First-principles data

Compound & Space group & Theory & E$_{form}$ [eV atom⁻¹] \\
\hline
monoclinic Pb$_{2}$SnGe$_{8}$Si$_{3}$ & Cm, No. 8 & PBE & 0.14 \\